Simulation summary

Task: estimate the r²SCAN result for Fe₄Ni₅Si₃ in Imm2, orthorhombic.
Answer: formation energy -0.31 eV/atom

Task: estimate the HSEsol result for Cs₂Ba₃GeCl₄ in Immm, orthorhombic.
Answer: computed bandgap 0.44 eV

Q: What does r²SCAN give for Ba₂H₄P₂O₆(HPO₄) in P1, triclinic?
A: The net magnetic moment μ is 0.00 Bohr magnetons per atom.

Task: estimate the r²SCAN result for Rb2Au7 in P-3m1.
Answer: cell volume per atom 22.6 A^3/atom

Q: What does r²SCAN give for LiC₃O₆(PF₆) in R3̄, rhombohedral?
A: The net magnetic moment μ is 0.00 Bohr magnetons per atom.

Task: estimate the r²SCAN result for orthorhombic barium titanium oxide.
Answer: net magnetic moment μ 0.00 Bohr magnetons per atom

Task: estimate the HSE06 result for anticotunnite disodium sulfide.
Answer: computed bandgap 3.23 eV

Task: estimate the r²SCAN result for Os₂ReO₆ in P2₁/c, monoclinic.
Answer: net magnetic moment μ 0.00 Bohr magnetons per atom

Q: What does r2SCAN+rVV10 give for CsY₂AsS₂ in P3̄m1, trigonal?
A: The density is 4.55 g/cm³, the E_compound − E_competing phases is 8 meV/atom and the cohesive energy per atom is 5.17 eV/atom.

Q: What does PBE give for NaCl-type caesium iodide?
A: The formation energy is -1.57 eV/atom.
In experiments on CsI (Pm-3m), the formation enthalpy is -345.82 kJ/mol, or -1.7921 eV/atom (298 K).

Q: What does r2SCAN+U give for Li₂FeScO₄ in Imma, orthorhombic?
A: The density is 3.84 g/cm³ and the E_compound − E_competing phases is 47 meV/atom.

Task: estimate the r²SCAN result for NaAcF₄ in P3, trigonal.
Answer: bulk modulus B 56 GPa

Q: What does r2SCAN+rVV10 give for TlAgP₂S₆ in C2, monoclinic?
A: The density is 4.24 g/cm³ and the cohesive energy per atom is 3.39 eV/atom.

Task: estimate the r2SCAN+rVV10 result for Zr₃I₅Cl in C2/m, monoclinic.
Answer: net magnetic moment μ 0.00 Bohr magnetons per atom

Task: estimate the HSE06 result for rubidium iron molybdate in P3̄m1, trigonal.
Answer: computed min. direct gap 3.91 eV

Task: estimate the optB86b-vdW result for SnCl2 in P3.
Answer: net magnetic moment μ 0.00 Bohr magnetons per atom

Q: What does r²SCAN give for GdPt₄Hg in F4̄3m, cubic?
A: The cell volume per atom is 18.2 A^3/atom.

Q: What does r²SCAN give for V2SiB2 in P63/mmc?
A: The largest local moment is 0.73 μB, the μ0M is 0.43 T, the modulus of the electron spin polarization P(EF) is 22 % and the energy advantage of parallel spin alignment over the best alternative arrangement is 13 meV per magnetic atom.

Task: estimate the r²SCAN result for NaVP₂S₆ in Fdd2, orthorhombic.
Answer: computed min. direct gap 0.59 eV

Q: What does r²SCAN give for Cr₂CoB₂ in Immm, orthorhombic?
A: The bulk modulus B is 238 GPa.

Task: estimate the r²SCAN result for Mn₈Ni₃Zn₅ in Pm3̄m, cubic.
Answer: formation energy -0.17 eV/atom

Task: estimate the r2SCAN+U result for thallium cobalt trichloride in P6₃/mmc, hexagonal.
Answer: transport spin polarization for the optimal current direction 0.0 %, maximum altermagnetic spin splitting 0.00 eV, mean altermagnetic spin-splitting energy ⟨ΔE⟩ 0.000 eV and stabilization energy of the best altermagnetic state over the best non-altermagnetic state -0.5 meV per magnetic atom

Q: What does r²SCAN give for Mn₂NiPtSb₂ in I4̄2d, tetragonal?
A: The formation energy is -0.48 eV/atom.

Q: What does r2SCAN+U give for Lu₃Ga₃Cr₂O₁₂ in Ia3̄d, cubic?
A: The cell volume per atom is 11.3 A^3/atom.